Calculated properties

| crystal | space group | method | width of hyperbolic range [eV] | mean interband ε2 from 800 to 2500 nm |
|---|---|---|---|---|
| scandium ruthenium zinc boride Sc2Ru5ZnB2 | P4/mbm, No. 127 | r2SCAN | 0.00 | 44 |
| Rb2K2Hg2O | C2/m | r2SCAN | 0.86 | 7.7 |